Calculated properties

HSE06 ΔSCF on r2SCAN geometries run on zinc-blende GaAs [F-43m], Sc on Ga's site, charge 0, atom: As with 3 Ga at 2.44 Å and 1 Sc at 2.60 Å, 2.6 Å from the defect (remark: such values missed their lab check; one k-point can split like atoms by about 0.3 eV) finished: core-level As 3d binding-energy shift (relative to the perfect crystal) = -0.32 eV
r2SCAN ΔSCF run on cubic AlAs, S_{As}, charge +1, atom: As with 4 Al at 2.44 to 2.48 Å, 4.0 Å from the defect (remark: such values missed their lab check; one k-point can split like atoms by about 0.3 eV) finished: core-level As 3d binding-energy shift (relative to the perfect crystal) = 0.37 eV, initial-state part of the As 3d shift (relative to the perfect crystal) = 0.36 eV, final-state (screening) part of the As 3d shift (relative to the perfect crystal) = 0.01 eV
HSE06 ΔSCF run on Al₂O₃ on arsenic-terminated (001) In₀.₅Ga₀.₅As, As atom (bonded to 1 Al at 2.47 Å, 1 Ga at 2.53 Å, 1 As at 2.54 Å and 1 In at 2.73 Å; 2.5 Å from the defect's centre; 1.3 Å into the In0.5Ga0.5As from the interface) at an As dangling bond (backed by one Al, one Ga and one In) (charge +1; 1.1 Å into the In0.5Ga0.5As from the interface) in a stack (remark: atoms' shifts narrowly missed their lab check; one small model of the interface; the alloy is an ordered stand-in) finished: core-level As 3d binding-energy shift (relative to the same atom without the defect) = 1.16 eV